Calculated properties

Calculations on one He atom in glassy GeSe (at one cell's bottleneck, centred 2.15 Å from the nearest atom of the undisturbed glass, closest contact He to Se 2.60 Å) with r2SCAN on r2SCAN+rVV10 geometries (remark: not checked against measurements; a learned potential made the glass) yield a barrier to permeation (highest point of the easiest path through the glass, relative to the free gas) of 0.61 eV and a barrier to diffusion (highest point of the easiest path through the glass, relative to the lowest site) of 0.59 eV.

With ωB97X-D3(BJ), we obtain for the transition state of the gas-phase protolysis NbH3Cp2 + HCOOH → NbH2(HCOO)Cp2 + H2 (singlet path) a magnitude of the imaginary frequency of 417 cm-1, a Nb-H distance (additional bond between the two reactants) of 2.56 Å, a Nb-H Mayer bond order (additional bond between the two reactants) of 0.15 and a total Hirshfeld charge on the first reactant's atoms of 0.53 e.